Within r2SCAN on r2SCAN+rVV10 geometries, a surface Ga atom (bonded to 5 O; 4.3 Å below the adsorbate-free surface's top heavy atom) beside intact adsorbed SiF4 on OH-terminated amorphous InGaZnO4 (6.9 OH nm⁻²) (areal coverage of 0.86 per square nanometer) (remark: one small patch, and a learned potential made the glass; the surface is metastable, as it has a lower form; a bond of the surface opens) is found to have a Bader effective charge of gallium in the ground state of 1.92 e and a final-state partial charge on Ga from Bader analysis, including the charge of the core hole of 2.30 e.

A substitutional sulfur impurity at the nitrogen site paired with fluorine at an interstitial site in wurtzite GaN (q = 0) was studied in r²SCAN, where its Bader partial charge q on one gallium atom lying 3.3 Å from the defect center equals 1.53 e, its Bader partial charge q on one nitrogen atom lying 3.6 Å from the defect center equals -1.61 e and its average net Bader charge of 2 nitrogen atoms at a distance of 4.1 Å from the defect centre equals -1.60 e.